Within r2SCAN meta-GGA, Co3Zn2B2 (Cmmm, no. 65) (ferromagnetic (100) sheets with alternating magnetization) (remark: doubtful: it includes the strain energy of another functional's geometry) is found to have an energy relative to the ferromagnetically initialized state of 11.35 meV per Co atom.
Within DFT (PBEsol), Co5Pd2 (Immm, no. 71) (spin-restricted) (remark: doubtful) is found to have an energy relative to the ferromagnetically initialized state of 228.6 meV per Co atom.
La3CoInS7 (P6_3, no. 173) (ferromagnetic (0001) sheets with alternating magnetization) was studied in r2SCAN meta-GGA (remark: doubtful: it includes the strain energy of another functional's geometry), where its energy relative to the ferromagnetically initialized state equals -189.7 meV per Co atom.
Within r2SCAN+rVV10, Co3Ga2SnGe (C2/c) (no spin) (remark: doubtful: it includes the strain energy of another functional's geometry) is found to have an energy relative to the ferromagnetically initialized state of 64.75 meV per Co atom.
CoPt4 (I4/mmm, no. 139) (ferromagnetic (001) sheets with alternating magnetization) was studied in r2SCAN meta-GGA (remark: doubtful: it includes the strain energy of another functional's geometry), where its energy relative to the ferromagnetically initialized state equals -34.13 meV per Co atom.
TaCo4Au (F-43m) (no spin) was studied in RPA@PBEsol (remark: doubtful: it includes the strain energy of another functional's geometry), where its energy relative to the ferromagnetically initialized state equals 68.57 meV per Co atom.
CoZr4N5 (I4/m, no. 87) (ferromagnetic (001) sheets with alternating magnetization) was studied in HSE06 hybrid DFT (remark: doubtful), where its energy relative to the ferromagnetically initialized state equals 44.13 meV per Co atom.
CoPd2 (C2/m, no. 12) (spin-restricted) was studied in LAK (remark: doubtful: it includes the strain energy of another functional's geometry), where its energy relative to the ferromagnetically initialized state equals 1358 meV per Co atom.
Within r2SCAN meta-GGA, Ba2CoPO6 (Fm-3m) (spins alternating (001) planes) (remark: doubtful: the reference from which the result counts may be unsound) is found to have an energy relative to the ferromagnetically initialized state of -551.9 meV per Co atom.
Within RPA@PBEsol, Co4Au (I4/m) (no spin) (remark: doubtful: it includes the strain energy of another functional's geometry) is found to have an energy relative to the ferromagnetically initialized state of 381.5 meV per Co atom.
Within LDA (VWN), WCo2Pt (I-4m2, no. 119) (spin-restricted) (remark: doubtful: it includes the strain energy of another functional's geometry) is found to have an energy relative to the ferromagnetically initialized state of 6.93 meV per Co atom.
Within DFT-LDA, Co3Pd (P6_3/mmc, no. 194) (spin-restricted) (remark: doubtful: it includes the strain energy of another functional's geometry) is found to have an energy relative to the ferromagnetically initialized state of 246.1 meV per Co atom.